DFT results

Crystal, Space group, Method, Result
Li₂VF₄, Imma, r²SCAN, largest local moment 2.19 μ_B; spontaneous magnetization 0.00 T; min(E_non-FM) − EFM -81 meV per magnetic atom
CaV₂(PO₄)₂F₂, C2, r2SCAN+U, largest local moment 1.51 μ_B; spontaneous magnetization 0.00 T; min(E_non-FM) − EFM -3 meV per magnetic atom
LiMo₂O₄, Imm2, HSE, largest local moment 0.69 μ_B; spontaneous magnetization 0.16 T; min(E_non-FM) − EFM 2 meV per magnetic atom
TiMoN2, P63/mmc, HSE, largest local moment 0.21 μ_B; spontaneous magnetization 0.15 T